Simulation summary

crystal & symmetry & system & method & remark & substitutional energy [eV] \\
\hline
IrSi & P213 & Ni substituting for Ir, 1 in 16 & DFT-PBE & doubtful: it includes the strain energy of another functional's geometry & 0.1 \\
ordered W0.5Mo0.5N & P6_3/mmc & C(N) defect, 1 out of 16 & DFT-PBEsol & doubtful: it includes the strain energy of another functional's geometry & 0.7 \\
AuYGe & Cmc2_1 & Zr(Y) defect, 1 out of 8 & DFT-PBE & - & 1.3 \\
AlGaNP & P3m1 & O(N) defect, 1 out of 9 & DFT-PBE & doubtful & -1.3 \\
Ga2InScO6 & R3 & Sn(In) defect, 1 out of 4 & DFT-PBEsol & - & 1.4 \\
Al2Th3 & P4/mbm & Y(Th) defect (14-fold site), 1 out of 18 & DFT-PBEsol & doubtful: the cells may differ in a second way, such as a distortion that only some of them made, so their differences needn't come from the stated change & 0.3 \\
B2 MgSc & Pm-3m & Pb substituting for Mg, 1 in 16 & PET-MAD-S 1.6 (machine-learned potential) & - & -1.5 \\
ordered Ge1.5Si1.5N4 & R-3m & C(N) defect (next to 2 Ge and 2 Si), 1 out of 16 & DFT-r2SCAN & - & 3.7 \\
ordered W0.25Mo0.75S2 & Pmm2 & As(S) defect (site 3 of 4), 1 out of 16 & PBE+D3(BJ) & - & 2.1 \\
Ca2NH & P-3m1 & C(N) defect, 1 out of 9 & RPBE+D3 & doubtful: it includes the strain energy of another functional's geometry & 3.8 \\
NiAs-type MgS & - & Li(Mg) defect, 1 out of 18 & DFT-PBEsol & - & 1.7 \\
RuNiAl4 & R-3m & Co substituting for Ru, 1 in 4 & DFT-PBE & doubtful: it includes the strain energy of another functional's geometry & 0.2 \\
GaIn2AsSb2 & P3m1 & Al(In) defect (next to 3 As and 1 Sb), 1 out of 8 & DFT-PBE & - & -0.1 \\
Co7Zr4Si6 & Im-3m & Hf(Zr) defect, 1 out of 8 & SevenNet-l3i5 (machine-learned potential) & - & 0.0 \\
SnCu4Mg & F-43m & In(Mg) defect, 1 out of 4 & DFT-r2SCAN & - & 0.9 \\
LiBiPb2O6 & R3 & Zr substituting for Pb (site 2 of 2), 1 in 6 & DFT-PBEsol & - & -7.5 \\
Bi3Te2Se & P3m1 & P substituting for Se (site 1 of 2), 1 in 6 & PBE+D3(BJ) & doubtful & 1.2 \\
W3NbS8 & P-6m2 & P(S) defect (site 3 of 4), 1 out of 24 & PBE+D3(BJ) & - & 1.9 \\
MoNbS2Se2 & P-6m2 & Sb(Nb) defect, 1 out of 4 & r2SCAN+rVV10 & doubtful: it includes the strain energy of another functional's geometry & 4.6 \\
ordered Sn0.25Si0.25Ge0.5 & R3m & Sb(Si) defect (site 2 of 2), 1 out of 8 & DFT (LDA) & doubtful: it includes the strain energy of another functional's geometry & 0.4 \\
GaAl2N3 & Cm & Ge substituting for Ga (site 2 of 2), 1 in 6 & DFT (LDA) & doubtful: it includes the strain energy of another functional's geometry & 2.7 \\
MoTaS4 & P-6m2 & vanadium on the molybdenum site, doped at 1 in 4, biaxially strained by +1% in the (0001) plane & PET-OMat-S (machine-learned potential) & doubtful: it includes the strain energy of another functional's geometry & -0.1 \\
ordered Sb2Se0.5Te2.5 & P-1 & Bi(Sb) defect (next to 2 Se and 4 Te), 1 out of 12 & DFT-PBEsol & - & -0.2 \\
ordered In0.75Al0.25N & Pm & Ge(Al) defect, 1 out of 4 & PET-OMAD-S (machine-learned potential) & - & 2.2 \\